crystal & space group & theory & electron effective mass m* [m0] \\
\hline
SiGe3N4O2 & P1, No. 1 & GGA-PBE & 0.37 \\